## amorphous SiO2 with 4.1 OH/nm², reaction O-H* + Hf(OtBu)4 → O-Hf(OtBu)3* + tBuOH (Hf(OtBu)4 = tetrakis(tert-butoxo)hafnium) at a full inhibitor layer of trimethoxy(propyl)silane (bound by Si(nPr)(OMe)3 + H* → SiC5H13O2* + CH4O; 2.8 per nm²), less one molecule per cell,, 1.45 nm² cell, gas at 10 Pa
transition-state theory on HSE06-D3(BJ)//r2SCAN+rVV10 results
remark: not checked against measurements; crowded by its periodic images; one patch of a glass that a learned potential made; the slab has a lower form; with estimated vibrations
Arrhenius activation energy for reaction from the adsorbed state (250 °C): 1.81 eV
decadic logarithm of the rate coefficient in s⁻¹ for reaction out of the adsorbed state at 250 °C: -9.3

## β-Si3N4(0001) with mixed OH/NH termination (6.0 and 6.0 groups per nm², respectively), reaction O-H* + MoOF4 → O-MoOF3* + HF, 1.50 nm² cell, gas at 10 Pa
transition-state theory on HSE06-D3(BJ)//r2SCAN+rVV10 results
remark: r2SCAN+rVV10 missed its lab check on sticking probabilities; from a constrained structure, not a true saddle; includes a surface proton's move; the slab has a lower form; with estimated vibrations
Arrhenius activation energy for reaction from the adsorbed state (250 °C): 1.23 eV
decadic logarithm of the rate coefficient in s⁻¹ for reaction out of the adsorbed state at 250 °C: 1.3